With r2SCAN+rVV10, we obtain for a surface O atom (bonded to H and Si, and to Zr of the adsorbate; 0.1 Å above the adsorbate-free surface's top heavy atom) beside intact adsorbed Zr(OEt)4 on hydroxylated α-cristobalite SiO$_{2}$(101) (single silanols, 4.9 OH/nm²) (surface coverage 0.61 nm⁻²) an O–H bond length of 0.98 Å, an O–Si bond length of 1.65 Å and a surface–adsorbate O–Zr bond length of 2.43 Å.
Calculations on an O atom (bonded to H and C; donating an H bond to F) of intact adsorbed EtCOOH on fluorinated ($\bar{1}$11) facet of m-HfO$_{2}$ (θ_F = 18.3 nm⁻²) (surface coverage 0.76 nm⁻²) with r2SCAN+rVV10 (remark: the surface is metastable, as it has a lower form; a bond of the surface opens) yield an O–H bond length of 0.99 Å, an O–C bond length of 1.30 Å, a H···F distance of the donated hydrogen bond of 1.57 Å and a height above the topmost non-hydrogen atom of the adsorbate-free surface of 1.5 Å.